Simulation summary

## (10-10)-oriented Sc3Ru2IrAl3 surface (space group P-62m), film thickness 17.6 Å
HSE06 results
remark: doubtful: it includes the strain energy of another functional's geometry
surface energy: 1.66 J m⁻²

## (111)-oriented La6In2N surface (space group Fm-3m), film thickness 17.5 Å
r2SCAN+SOC results
surface energy: 0.80 J m⁻²

## (11-20)-oriented BaPd2Au surface (space group R-3m), film thickness 9.2 Å
r2SCAN results
surface energy: 0.93 J m⁻²

## (11-20)-oriented PdNi3 surface (space group R-3m), film thickness 7.7 Å
PBEsol results
surface energy: 2.21 J m⁻²

## (010)-oriented RuAsSe surface (space group P21/c), film thickness 9.1 Å
PBEsol results
surface energy: 1.33 J m⁻²

## (100)-oriented Eu2CN2Cl2 surface (space group C2/m), film thickness 9.4 Å
PBEsol+SOC results
surface energy: 0.75 J m⁻²

## Hf2ZnC (space group P63/mmc), (10-10) surface, 5.6 Å film
PET-MAD-S 1.6 (machine-learned potential) results
surface energy: 2.25 J m⁻²

## (110)-oriented TaW2Mo surface (space group Fm-3m), film thickness 9.0 Å
HSE03+SOC results
remark: doubtful: it includes the strain energy of another functional's geometry
surface energy: 3.37 J m⁻²